ordered Si0.5Ge0.125Sn0.375 [#8] was studied in PET-OMat-S (machine-learned potential) (remark: without LO-TO splitting), where its top optical phonon equals 452 cm-1. Within MACE-MPA-0 (machine-learned potential), BaAl2ZrO6 [R32] (remark: without LO-TO splitting) is found to have a top optical phonon of 730 cm-1. V2CN [#123] (-1.6% biaxial strain in the (110) plane) was studied in PET-OMat-S (machine-learned potential) (remark: without LO-TO splitting), where its top optical phonon equals 664 cm-1. Within GGA-PBE, GaAlP2 [R3m] (remark: without LO-TO splitting) is found to have a top optical phonon of 426 cm-1.